Computed values

formula  symmetry  theory  remark  formation energy [eV/atom]  measured
SnSi<sub>3</sub>  C2/m, #12  DFT-LDA  doubtful: it includes the strain energy of another functional's geometry  0.09  -
Ba2SrHf2TiO9  Cmmm  DFT (PBEsol)  -  -3.42  -
Au<sub>3</sub>Ga<sub>3</sub>Sb<sub>2</sub>  Pmm2, #25  DFT (PBE)  -  -0.06  -
rh-diindium trioxide  -  DFT (PBE)  doubtful: it includes the strain energy of another functional's geometry  -1.53  formation enthalpy = -925.92 kJ/mol (α, 298 K)